rev-vdW-DF2 run on HCOOH* dissociating to COOH* + H* on Ru(0001) at 1.3 chd/nm², 1.59 nm² cell, chd: 1,3-cyclohexadiene (remark: the search may have missed a lower arrangement of the layer) finished: C-H distance in the transition state (breaking bond) = 1.38 Å, magnitude of the transition state's imaginary frequency (rigid slab) = 412 cm-1, net Bader charge on the adsorbate in the transition state = -0.61 e, zero-point correction to the forward barrier = -0.13 eV